Simulation summary

When barium bismuth magnesium telluride (Ba$_6$Bi$_2$Mg$_2$Te$_5$) (space group R$\bar{3}$m) is calculated with r2SCAN+rVV10, the magnetic moment per atom is 0.00 μ_B/atom.
We ran r2SCAN on Hf4Ta4Si9As3SeS3 (space group P4mm) and found that its magnetic moment per atom is 0.00 μ_B/atom.
When In4GeTe4 (space group Pa-3) is calculated with r2SCAN+rVV10, the magnetic moment per atom is 0.00 μ_B/atom.
We ran HSE06 on sodium gold vanadium chloride (Na$_{18}$AuV$_5$Cl$_{36}$) (space group P2/m) (remark: the magnetic order is undecided) and found that its magnetic moment per atom is 0.17 μ_B/atom.
We ran r2SCANh on BiCu$_{24}$As$_7$S$_{32}$ (space group P$\bar{4}$2m) and found that its magnetic moment per atom is 0.00 μ_B/atom.
We ran r2SCAN+rVV10 on rubidium indium tungsten oxide (RbInW$_2$O$_8$) (space group P2/c) and found that its magnetic moment per atom is 0.00 μ_B/atom.
When L10 CoNi is calculated with r2SCAN, the magnetic moment per atom is 1.29 μ_B/atom. Measurements on CoNi (Fm-3m) find a saturation moment per atom of 1.2 μB (extrapolated to 0 K and infinite field, magnetic induction).
We ran r2SCAN on magnesium zirconium tungsten oxide (Mg$_{20}$Zr$_9$WO$_{40}$) (space group C2/m) (remark: the magnetic order is undecided) and found that its magnetic moment per atom is 0.03 μ_B/atom.
We ran r2SCAN on LiZr$_2$Zn$_3$ intermetallic (space group P4$_3$32) and found that its magnetic moment per atom is 0.39 μ_B/atom.
When neptunium molybdenum sulfide (NpMo$_6$S$_8$) (space group R$\bar{3}$) is calculated with r2SCAN (remark: the magnetic order is undecided), the magnetic moment per atom is 0.00 μ_B/atom.
We ran r2SCAN on Si4O5(PO4)2 (space group P1) and found that its magnetic moment per atom is 0.00 μ_B/atom.
We ran r2SCAN on zinc palladium telluride (Zn$_{15}$PdTe$_{15}$) (space group Pmm2) and found that its magnetic moment per atom is 0.00 μ_B/atom.
We ran vdW-DF3-opt2 on NbSCl (space group Pmmn) and found that its magnetic moment per atom is 0.00 μ_B/atom.
When Pt3Ga4Ge3 (space group Im-3m) is calculated with r2SCAN, the magnetic moment per atom is 0.00 μ_B/atom.
When ReCoNi$_{12}$Zn$_2$ intermetallic (space group P4/mmm) is calculated with r2SCAN, the magnetic moment per atom is 0.34 μ_B/atom.
We ran HSE06 on nickel aluminum oxide (Ni$_6$Al$_2$O$_9$) (space group P$\bar{3}$1m) and found that its magnetic moment per atom is 0.00 μ_B/atom.